Calculated properties

| Compound | Symmetry | Functional | Bulk modulus [GPa] |
|---|---|---|---|
| W₂ReRh₃ | #10 | DFT-r2SCAN | 327 |